| crystal | space group | method | reflectivity (450 nm) [%] | reflectivity (550 nm) [%] | reflectivity (633 nm) [%] | reflectivity (650 nm) [%] |
|---|---|---|---|---|---|---|
| LaGaSi2 | P-3m1 | r2SCAN meta-GGA | 51 | 47 | 50 | 52 |
| B5MgRh6 | C2/m, no. 12 | r2SCAN meta-GGA | 45 | 47 | 47 | 47 |